With PET-OMat-S (machine-learned potential), we obtain for Zn substituting for In in HgIn (R-3m) (under +2.4% of biaxial strain in the (0001) plane, 1 in 16) a substitution energy of 0.36 eV.